{"formula": "tungsten carbide (WC)", "sg": "#187", "case": "bound Cl–vacancy pair, with the vacancy on the W site,, Cl adjacent to 5 W and 5 C, with off-site displacement of host C", "xc": "r2SCAN", "shortest Cl-W distance [Å]": 2.27, "shortest Cl-C distance [Å]": 2.79, "distance of Cl from the nearest ideal C site (a vacated one) [Å]": 0.30, "distance of Cl from the nearest vacated W site [Å]": 1.9}
{"formula": "Cl segregated to the Σ3 (112)[11̄0] coherent twin STGB in body-centred cubic W", "case": "W-site substitution, solute areal density 1.36 nm⁻²", "xc": "r2SCAN", "shortest Cl-W distance [Å]": 2.38, "Bader charge of the Cl solute [e]": -0.79, "expansion normal to the boundary, relative to the clean one [Å]": 0.01}